First-principles data

| formula | symmetry | method | remark | result |
|---|---|---|---|---|
| NdSF(001) [P4/nmm]/MoSe2(0001) [P63/mmc] interface | - | r²SCAN+rVV10 | - | separation work 0.303 J/m2; shortest nearest-neighbour distance across the interface 3.57 Å; interfacial dipole energy 0.0392 eV |
| 1L-MoSe2/1L-GaSe | - | r²SCAN+rVV10 with HSE06 band edges | - | ΔE_c (MoSe2 relative to GaSe) -0.462 eV |
| InGaSb2(100) [P-4m2] [zincblende (110)]/CuGaSe2(110) [I-42d] stack | - | r²SCAN+rVV10 with HSE06 band edges | - | ΔE_v (InGaSb2 relative to CuGaSe2) 0.794 eV; ΔE_c (InGaSb2 relative to CuGaSe2) -0.457 eV |
| Bi2Se3(0001) [R-3m]/KLaS2(0001) [R-3m] stack | - | r²SCAN+rVV10 with HSE06 band edges | - | ΔE_v (Bi2Se3 relative to KLaS2) -0.494 eV; ΔE_c (Bi2Se3 relative to KLaS2) -3.72 eV |
| HfO2(110) [Fm-3m]/MoO3(100) [Pnma] stack | - | r²SCAN+rVV10 with HSE06 band edges | - | ΔE_v (HfO2 relative to MoO3) 2.19 eV; ΔE_c (HfO2 relative to MoO3) 4.42 eV |
| Fm-3m Al(111) on R-3m Ba3V2O8(0001) | - | r²SCAN+rVV10 with HSE06 band edges | this method failed a lab check: a barrier's change between two metals on one substrate | n-type Schottky barrier height 0.531 eV; p-type Schottky barrier height 4.81 eV |
| 1L-PtTeSe/1L-Sb2Te2Se | - | HSE06 with r²SCAN's spin-orbit shift | - | calculated band gap of Sb2Te2Se 0.762 eV; calculated band gap of PtTeSe 1.13 eV |
| interface of Ge with ZnS1−xSex (x = 0.9375), (110) orientation, at the in-plane lattice constant of GaAs | - | HSE06 + SOC | - | ΔE_v (Ge relative to ZnS0.0625Se0.9375) 1.58 eV; calculated band gap of Ge 0.711 eV; calculated band gap of ZnS0.0625Se0.9375 2.33 eV |
| RuAl(100) [Pm-3m]/PbCl2(100) [Pnma] interface | - | r²SCAN+rVV10 | this method failed a lab check: work of separation | separation work 1.52 J/m2 |
| HgIn(11-20) [R-3m]/KO(010) [Cmce] interface | - | r²SCAN+rVV10 | this method failed a lab check: work of separation | separation work 0.609 J/m2 |
| N in Cu at 400 K | - | r²SCAN | - | grain boundary segregation free energy -0.633 eV; minimum segregation energy -0.872 eV; change in crystal volume due to one solute atom 9.88 Å3 |
| GaN(11-20) [P63mc]/CaMnO3(010) [Pnma] stack | - | r²SCAN+rVV10 with HSE06 band edges | - | ΔE_v (GaN relative to CaMnO3) 0.585 eV; ΔE_c (GaN relative to CaMnO3) 1.87 eV |
| Ag(100) [Fm-3m] contact to Ba2In2O5(100) [Ima2] | - | r²SCAN+rVV10 with HSE06 band edges | this method failed a lab check: a barrier's change between two metals on one substrate | n-type Schottky barrier height 1.18 eV; p-type Schottky barrier height 1.00 eV |
| PbO on SbI3 | - | r²SCAN+rVV10 with HSE06 band edges | - | ΔE_c (PbO relative to SbI3) 2.12 eV |
| 1L-BiClTe/1L-BiOI | - | r²SCAN+rVV10 with HSE06 band edges | - | ΔE_c (BiClTe relative to BiOI) 0.402 eV |
| TaN(100) [Fm-3m] contact to Ba3In2O6(001) [I4/mmm] | - | r²SCAN+rVV10 with HSE06 band edges | this method failed a lab check: a barrier's change between two metals on one substrate | n-type Schottky barrier height 0.0740 eV; p-type Schottky barrier height 2.04 eV |
| TiGa3(112) [I4/mmm] contact to PrN(100) [Fm-3m] | - | r²SCAN+rVV10 with HSE06 band edges | this method failed a lab check: a barrier's change between two metals on one substrate; 4f levels left out | n-type Schottky barrier height -0.510 eV; p-type Schottky barrier height 0.928 eV |
| film of Pb on AlGaAs2(001) | - | r²SCAN with HSE06 band edges | this method failed a lab check: a barrier's change between two contacts on one III–V crystal; this method failed a lab check: a barrier's change between two nitrides or other such compounds on Si or Ge | n-type Schottky barrier height 1.31 eV; p-type Schottky barrier height 0.432 eV |
| FeNi3(110) [Pm-3m]/ZnWO4(110) [P2/c] interface | - | r²SCAN+rVV10 | this method failed a lab check: work of separation | separation work 1.64 J/m2 |
| Cs2PtC2(11-20) [P-3m1]/BiVO4(010) [C2/c] interface, coincidence cell 2 | - | r²SCAN+rVV10 | - | separation work 0.821 J/m2; shortest nearest-neighbour distance across the interface 2.73 Å; interfacial dipole energy -2.81 eV |
| film of Ti2AlC on Ga2AsSb(110) | - | r²SCAN | - | specific interfacial energy -0.168 J/m2 |
| Ag2F(01-11) [P-3m1] contact to Zn2V2O7(110) [C2/m] | - | r²SCAN+rVV10 with HSE06 band edges | this method failed a lab check: a barrier's change between two metals on one substrate | n-type Schottky barrier height 0.373 eV; p-type Schottky barrier height 3.08 eV |
| Pna21 ZnSiN2(010) on Pnma YScO3(110) | - | r²SCAN+rVV10 with HSE06 band edges | - | ΔE_v (ZnSiN2 relative to YScO3) 1.34 eV; ΔE_c (ZnSiN2 relative to YScO3) -0.0876 eV |
| film of Sb on AlGaSb2(110) | - | r²SCAN | - | specific interfacial energy 0.496 J/m2 |
| InN(11-20) [P63mc]/InGaP2(100) [P-4m2] [zincblende (110)] stack | - | r²SCAN+rVV10 with HSE06 band edges | - | ΔE_v (InN relative to InGaP2) -0.544 eV; ΔE_c (InN relative to InGaP2) -1.64 eV |
| Al3Sc(111) on Al2O3(11−20) (corundum structure) | - | r²SCAN+rVV10 with HSE06 band edges | - | n-type Schottky barrier height 2.87 eV |
| V3Sn(111) [Pm-3n]/Cu(111) [Fm-3m] interface, coincidence cell 3 | - | r²SCAN+rVV10 | - | separation work 3.40 J/m2; shortest nearest-neighbour distance across the interface 2.45 Å; contact potential V_c -0.958 eV |
| BaO2(001) [I4/mmm]/Ba4As2O(001) [I4/mmm] stack | - | r²SCAN+rVV10 with HSE06 band edges | - | ΔE_v (BaO2 relative to Ba4As2O) -2.27 eV; ΔE_c (BaO2 relative to Ba4As2O) 0.454 eV |
| Gd3NbO7(010) [Cmcm]/Si(100) [Fd-3m] interface | - | r²SCAN+rVV10 | - | separation work 1.21 J/m2; shortest nearest-neighbour distance across the interface 1.67 Å; interfacial dipole energy -1.27 eV |
| PtSe2(0001) [P-3m1] contact to SnO2(100) [P42/mnm] | - | r²SCAN+rVV10 with HSE06 band edges | this method failed a lab check: a barrier's change between two metals on one substrate | n-type Schottky barrier height -0.253 eV; p-type Schottky barrier height 3.11 eV |
| SrMg5Si2 (121) surface | Immm | r²SCAN | - | surface energy per unit area 0.7 J/m2 |
| R-3m PdCoO2(0001) on Fd-3m Bi2Ru2O7(111) | - | r²SCAN+rVV10 | - | separation work 3.12 J/m2; shortest nearest-neighbour distance across the interface 1.99 Å |